Computed values

KSnCl2F in P21/m by r²SCAN+rVV10 shifted to the HSE06 gap => refractive index at long wavelengths 1.92, electronic permittivity 3.70, refractive index at 589 nm 1.99, birefringence at long wavelengths 0.218, birefringence at 589 nm 0.256, Abbe number 18
Mg3Pd2Zn9 in Immm by DFT-r2SCAN => mean Bader basin volume (Mg) 6.8 Å³, mean Bader basin volume (Pd) 21.5 Å³, mean Bader basin volume (Zn) 18.1 Å³